## GaN (wurtzite), Y content 33.3% of cation sites, (0001) film at -2% biaxial strain, one quasi-random Ga32Y16N48 cell
r2SCAN+rVV10 results
volume per cation site: 25.99 Å³
c/a ratio: 1.626
mean internal parameter u: 0.3800
mean in-plane stress (positive if tensile): -4.7 GPa

## magnesium and titanium co-doped zinc blende Al0.67Sc0.33N, 8.33 at.% Mg and 8.33 at.% Ti on the cation sublattice, stress-free, one quasi-random Al24Sc16Ti4Mg4N48 cell
r2SCAN+rVV10 results
volume per cation site: 23.97 Å³